Compound; Symmetry; System; Method; Remark; Formation enthalpy [eV]
Li2InAlSe4; I-42m, tetragonal; neutral Al_{Li}, 40-atom supercell, elemental reference states; PBEsol+D3; doubtful: it includes the strain energy of another functional's geometry; 2.7